Simulation summary

monoclinic HfO2 (space group P21/c), Hf-site Lu next to Hf-site Ti, 0 charge state, S = 1/2, symmetry close to C1
functional: PBEsol on HSE06 geometries
total hafnium spin population: -0.04 electrons
total lutetium spin population: 0.00 electrons
total oxygen spin population: 1.06 electrons
total titanium spin population: -0.03 electrons

O(2×2)/Ru(0001) surface with hcp-site O at 1/4 ML coverage, surface Ru atom (bonded to 9 Ru, and to Cl and Si of the adsorbate; 1.2 Å below the adsorbate-free surface's top heavy atom) beside the adsorbed product of the step Si2Cl6 → SiCl3* + SiCl3* (SiCl3 = trichlorosilyl), adsorbate coverage of 0.99 per nm²
functional: r²SCAN ΔSCF on r²SCAN+rVV10 geometries
remark: its lab check passed, but had no case like this; the product may have lower forms
E_B(Ru 3d5/2) (E_F = 0, calibrated to one experimental line): 279.77 eV
ΔBE(Ru 3d5/2) vs. the substrate peak: -0.23 eV
initial-state contribution to the substrate-referenced ruthenium 3d5/2 binding-energy shift: -0.18 eV
final-state relaxation term in BE(Ru 3d5/2) − BE(substrate Ru 3d5/2): -0.05 eV

amorphous InGaO_x (In/Ga = 2/1), O atom (bonded to 2 In and 1 Ga; 2.48 Å from the defect) at interstitial H (charge +1; as a hydroxyl; nearest metals Ga at 2.4 Å, In at 2.6 Å, Ga at 2.9 Å, In at 2.9 Å and In at 3.1 Å)
functional: r²SCAN
remark: such values missed their lab check; a learned potential made the glass
¹⁷O quadrupole coupling constant (C_Q): 5.40 MHz
η (EFG): 0.18

hexagonal TaN (space group P-6m2), freestanding (0001) thin film (t = 1.3 nm), thickness 9 atomic layers, two Ta-terminated surfaces, plus an ordered top-side N adlayer, areal density 6.7 at./nm², T = 300 K, I ∥ [11-20], resolved by atomic-sphere weights
functional: r²SCAN
remark: a slightly lower magnetic state may exist
G_layer/G_total (ballistic, layer 6 from the top, N): 0.3 %
G_layer/G_total (ballistic, layer 7 from the top, Ta): 5.5 %
G_layer/G_total (ballistic, layer 8 from the top, N): 2.2 %
G_layer/G_total (ballistic, layer 9 from the top, Ta): 52.0 %